[PBEsol] Mo₂Co₂NiSi₄ (P3m1, no. 156) (remark: without LO-TO splitting): highest Γ-point phonon frequency = 372 cm-1
[PBE] Zr2Ti2Te5Se3, sheet: formation energy per atom = -0.93 eV per atom
[rev-vdW-DF2] ordered PdGe₀.₅Si₀.₅ (Pmn2₁, no. 31) (remark: doubtful: it includes the strain energy of another functional's geometry): formation energy per atom = -0.50 eV per atom
[LDA] AuAg₃ (C2/m, no. 12), (001) slab, slab thickness = 14.7 Å: surface energy σ = 1.33 J/m²
[PBE+D3(BJ)] 3R-MoSe₂, 2D sheet, number of layers: 3 (remark: doubtful): ionization energy = 4.99 eV
[PET-OMat-S (machine-learned potential)] Zr3TiN2 (Amm2): formation energy per atom = -1.29 eV per atom
[BLYP] Zr₃WRu₂Si₃ (Amm2, no. 38), (010) slab, slab thickness = 17.8 Å (remark: doubtful: it includes the strain energy of another functional's geometry): surface energy σ = 1.97 J/m²
[WC] ScSbSeTe₂, 2D sheet (remark: doubtful): conduction band minimum below the vacuum level = 4.89 eV